Computed values

compound; symmetry; case; theory; result
ordered Zr0.5Ti0.5Ge0.5Si1.5; C2221; neutral zirconium monovacancy, supercell size: 36 atoms; HSEsol; DOS near EF (about ±0.4 eV) 0.337 states/eV per atom
ordered Ta0.5Nb1.5CN; P-6m2; neutral niobium monovacancy (next to 6 N), supercell size: 32 atoms; GGA-PBEsol; DOS near EF (about ±0.4 eV) 0.387 states/eV per atom
LaGa6Al; P4/mmm; thallium substituting for aluminum, 1 out of 4; HSE06; DOS near EF (about ±0.4 eV) 0.288 states/eV per atom
Ca3Mg2Ag; C2/m; -; GGA-PBEsol; DOS near EF (about ±0.4 eV) 0.780 states/eV per atom
TiCo2Al3; P4/mmm; neutral titanium antisite on the cobalt site, supercell size: 24 atoms; HSE06; DOS near EF (about ±0.4 eV) 0.392 states/eV per atom
Pt5TlAs; P4/mmm; neutral thallium monovacancy, supercell size: 28 atoms; GGA-PBEsol; DOS near EF (about ±0.4 eV) 0.505 states/eV per atom
molybdenum mononitride; P3m1; -; LDA; DOS near EF (about ±0.4 eV) 0.552 states/eV per atom
Cu3SbS4; Pmn21; tellurium substituting for sulfur (site 3 of 3), 1 out of 16; HISS; DOS near EF (about ±0.4 eV) 0.009 states/eV per atom
Hf5Si4; P63/mcm; As substituting for Si (8-fold site), 6.25% As; rev-vdW-DF2; DOS near EF (about ±0.4 eV) 0.406 states/eV per atom
Sc4AsTe3; Cmmm; -; GGA-PBEsol; DOS near EF (about ±0.4 eV) 0.565 states/eV per atom
SrCa2As2P; Amm2; -; GGA-PBEsol; "DOS near EF (about ±0.4 eV) 0.099 states/eV per atom; E_mix (ref. Ca3As2P and Sr3As2P, both P-62m) 12.15 meV atom⁻¹"
Y2Rh3Cu; R-3m; gold substituting for copper, 1 out of 4; optPBE-vdW; DOS near EF (about ±0.4 eV) 0.750 states/eV per atom